DFT results

| Formula | Space group | Theory | Formation energy per atom [eV atom⁻¹] |
|---|---|---|---|
| SrCaS2O8 | P-3m1 | r²SCAN | -2.4 |